Simulation summary

r2SCANh predicts that lanthanum niobate (LaNbO4) (P2_1/c) (remark: the crystal is unstable) has a negative of the energy of reaction with solid silicon of 2.48 eV per Si atom.